First-principles data

HISS predicts that the N-decorated V_O near the interface between amorphous Al$_2$O$_3$ and the ($\bar{2}$01) face of β-Ga$_2$O$_3$ (within non-crystalline Al$_2$O$_3$, 1.1 Å from interface no. 1) (remark: one site in one model; a metastable level in HSE06; the same calculation in HSE06 missed its lab check) has a (+2/+1) defect level above E$_V$ of β-Ga$_2$O$_3$ of 2.88 eV and a (+1/0) defect level above E$_V$ of β-Ga$_2$O$_3$ of 2.41 eV.